Calculated properties

Crystal & Symmetry & Case & Method & Remark & Result \\
\hline
La$_2$O & P4/mmm & - & HISS & - & calculated band-gap energy 0.00 eV \\
ordered In$_{0.5}$Ga$_{0.5}$P$_{0.5}$Sb$_{0.5}$ & P3m1 & Se$_{Sb}$ defect, 1 out of 9 & PBEsol & doubtful & substitution energy -0.36 eV \\
CrPt5 & - & (010) film, about 12 Å thick & LDA & - & magnetic moment 0.39 μ_B/atom \\
Cd$_2$HgS$_2$Te & I$\bar{4}$m2 & - & PBEsol & - & V/N 27.8 Å³ per atom \\
LaAuAs(11$\bar{2}$0) surface & P3m1 & 8.8 Å thin film & HISS & doubtful: it includes the strain energy of another functional's geometry & surface formation energy 0.89 J/m2 \\
CuIn & P63/mmc & Ge substituting for In, 1 in 12 & N12 & doubtful: the cells may differ in a second way, such as a distortion that only some of them made, so their differences needn't come from the stated change & near-Fermi-level density of states (DOS, window half-width ≈ 0.4 eV) 0.327 states/eV per atom \\
cubic perovskite KVF$_3$ & - & Sr$_{K}$ defect, 1 out of 8 & PBEsol+DMFT & not the ground state; doubtful: the result may have an error that comes from the set-up or the analysis & largest paramagnetic-state d-shell local moment at long times 2.980 μ_B; maximum short-time (τ = 0) d-shell moment 3.000 μ_B \\
ordered Mg$_{0.5}$Zn$_{0.5}$Si$_{0.5}$Ge$_{0.5}$P$_2$ & I$\bar{4}$ & - & r2SCAN & - & V/N 20.5 Å³ per atom \\
Nb6IrAu & Pm-3 & - & SOGGA & - & V/N 16.8 Å³ per atom \\
MnNi5 & Cmmm & (010) surface, 5.2 Å film & r2SCAN & - & near-Fermi-level density of states (DOS, window half-width ≈ 0.2 eV) 0.967 states/eV per atom; spin polarization ratio near the Fermi energy -71.19 %; maximum local spin moment 3.605 μ_B \\
Fe$_6$PdNi$_5$ & Cmmm & O$_{i}^{0}$ defect, relative to the pure elements, supercell of 36 atoms & PBEsol & doubtful & E$_f$ 1.11 eV \\
Rb$_3$NbSeTe$_3$ & R3m & V$_{Rb}^{0}$ defect, relative to the pure elements, supercell of 32 atoms & AM05 & doubtful: it includes the strain energy of another functional's geometry & E$_f$ 2.72 eV \\
B2 RuAl & Pm-3m & Mn substituting for Al, 1 in 16 & PET-OMat-S (machine-learned potential) & - & substitution energy 0.88 eV \\
ZrVS4 & Pc & (010) surface, 12.0 Å film & BLYP & - & magnetic moment 0.17 μ_B/atom \\
Hg$_2$ZnSeTe$_2$ & P3m1 & Se$_{Hg}^{0}$ defect (next to 4 Te), 24-atom supercell & TASK & - & calculated largest gap near E$_F$ 0.346 eV; calculated gap between the highest occupied and lowest unoccupied levels 0.138 eV \\
ZnPbF$_6$(10$\bar{1}$0) surface & R$\bar{3}$ & 4.6 Å thin film & HSE06 & - & ionization potential (IP) 9.83 eV \\
Ag$_5$Cu$_4$(10$\bar{1}$1) surface & P$\bar{3}$m1 & 9.5 Å thin film & HSE06 & - & near-Fermi-level density of states (DOS, window half-width ≈ 0.2 eV) 0.241 states/eV per atom \\
Si$_2$CGe & Pmc2$_1$ & - & PET-MAD-S 1.6 (machine-learned potential) & - & V/N 14.8 Å³ per atom \\
SrAg2Te2 & P-3m1 & (10-11) surface, 14.2 Å film & HSE06 & - & surface formation energy 0.19 J/m2 \\
Sc3BiSe6 & P21/m & - & LDA & - & calculated band-gap energy 1.01 eV \\
YbCoIn5 & P4/mmm & neutral Co interstitial, 28-atom cell & PBEsol & doubtful & M$_{tot}$ per cell 0.856 μ_B \\
RbInPo(001) surface & Cmcm & 8.3 Å thin film & PBEsol & - & ionization potential (IP) 3.58 eV \\
K2LiAg3V2O8 & P-4 & - & PBEsol & - & calculated band-gap energy 1.64 eV \\
9R-BaRuO3 & R-3m & Ca substituting for Ba (site 2 of 2), 1 in 6 & r2SCAN+SOC & doubtful: it includes the strain energy of another functional's geometry & substitution energy 0.94 eV \\